* MoO3-II (P21/m): r2SCAN harmonic mean of the directional hole effective masses 1.718 m0
* InScN2 (Pmmn): PBE harmonic mean of the directional hole effective masses 0.581 m0
* SnCSi22 (P1): LDA (remark: doubtful: it relaxed to a cell whose proportions differ from the given one's by over 8%) harmonic mean of the directional hole effective masses 0.255 m0, ΔE_mix vs. C2 SnSi11 and C2 CSi11 9.691 meV atom⁻¹
* AlIn3S6 (R3): r2SCAN harmonic mean of the directional hole effective masses 0.710 m0
* AlInS3 (R3c): LDA harmonic mean of the directional hole effective masses 0.659 m0
* Ga2InN3 (Cmc21): PBE harmonic mean of the directional hole effective masses 0.322 m0
* SnTiMg2O6 (R3): PBEsol harmonic mean of the directional hole effective masses 1.575 m0
* Hf2SnZrSi2O12 (C2): r2SCAN (remark: doubtful) harmonic mean of the directional hole effective masses 3.284 m0
* α-PbCsCl3: r2SCAN harmonic mean of the directional hole effective masses 0.213 m0
* CdI2-type HfS2, sheet, 2 layers: LDA harmonic mean of the directional hole effective masses 0.240 m0
* Zr3S4Se2 (C2/m), sheet, 1 layer: LDA harmonic mean of the directional hole effective masses 0.191 m0
* AlCl3 (C2/m): r²SCAN+D3(BJ) harmonic mean of the directional hole effective masses 1.545 m0